Computed values

Formula, Symmetry, Case, Functional, Remark, Result
"a 3-atom Ru cluster on Si(110), with one H on each top Si atom", -, "lowest form found, including any reaction with the surface", rev-vdW-DF2, "the same calculation in r2SCAN+rVV10 missed its lab check; it reacts with the surface, and a lower structure may well be missing", binding energy per atom against isolated adatoms (positive if bound) 0.78 eV; energy per atom relative to the bulk metal 1.46 eV; binding energy per atom against free atoms (positive if bound) 5.70 eV
SiH3CH3 dissociation into CH3 and SiH3 on the Si-terminated (011) surface of PtSi (lattice axes b < a < c), -, -, r2SCAN+rVV10//rev-vdW-DF2, not checked against measurements, reaction energy (each species adsorbed separately) -1.71 eV
the product complex of the gas-phase ligand exchange BCl3 + AlH(CH3)2 → BHCl2 + Al(CH3)2Cl, -, singlet, ωB97X-D3(BJ), -, entropy at 298 K and 1 bar relative to the separated reactants -168.6 J/(mol K); Cl-Al distance (additional bond between the two reactants) 2.31 Å; Cl-Al Mayer bond order (additional bond between the two reactants) 0.59; total Hirshfeld charge on the first reactant's atoms -0.05 e
the reaction Ni(CH2CHCH2)Cp(g) + 3 AlH3(N(CH3)3)(g) → NiAl3(s) + 3/2 CpH(g) + 3 N(CH3)3(g) + 4 H2(g) + 1/2 CH4(g), -, -, RPBE//rev-vdW-DF2, "this method missed its lab check, putting depositions too far uphill", electronic reaction energy -3.08 eV; reaction free energy with each gas at 1 bar (200 °C) -6.07 eV; reaction free energy with each gas at 1 bar (300 °C) -6.66 eV; reaction free energy with each gas at 1 bar (400 °C) -7.25 eV
a-Al2O3 with a surface OH coverage of 7.2 per nm², -, "reaction O-H* + AlMe2(OiPr) → O-AlMe2* + iPrOH (AlMe2(OiPr) = isopropoxodimethylaluminium) at a full inhibitor layer of bis(dimethylamino)dimethylsilane (bound by SiMe2(NMe2)2 + H* → SiC4H12N* + C2H7N; 1.8 per nm²), 1.11 nm² cell, gas at 10 Pa", transition-state theory on r2SCAN+rVV10, not checked against measurements; one patch of a glass that a learned potential made; the slab has a lower form; with estimated vibrations, "log10 of the net rate per site in s⁻¹, ignoring competing reactions (150 °C) -3.2; log10 of the net rate per site in s⁻¹, ignoring competing reactions (250 °C) 0.2; log10 of the net rate per site in s⁻¹, ignoring competing reactions (350 °C) 1.1"
bilayer of WSSe (S-W-Se from the bottom) on MoSSe (S-Mo-Se from the bottom) in AbA BcB stacking, -, "sites lettered from the bottom, anions in capitals, strained to a common lattice", DFT (LDA), not checked against measurements, interlayer spacing between the facing atomic planes 2.963 Å; electrostatic potential step (vacuum above minus below) 1273.8 mV; interlayer shear mode of rigid layers 21.3 cm-1; interlayer breathing mode of rigid layers 30.8 cm-1
the gas-phase dissociation SiClBr2I → SiBr2I + Cl, -, -, CCSD(T)//ωB97X-D3(BJ), not checked against measurements, bond dissociation energy at 0 K 4.42 eV
wurtzite AlN, "P63mc, hexagonal", "vacancy–Ge complex (V_N–Ge_Al), in its lowest form at each charge", DD-r2SCAN, not checked against measurements, "relaxation volume (charge +2, Fermi level at the valence band top) 1.9 Å³; relaxation volume (charge +2, Fermi level at the conduction band bottom) 15.9 Å³; slope of the formation energy with tensile biaxial strain in the (001) plane (charge +2, Fermi level at the valence band top) 175 meV/%; slope of the formation energy with tensile strain under uniaxial stress along [100] (charge +2, Fermi level at the valence band top, minimum over orientations) 47 meV/%; slope of the formation energy with tensile strain under uniaxial stress along [100] (charge +2, Fermi level at the valence band top, maximum over orientations) 70 meV/%"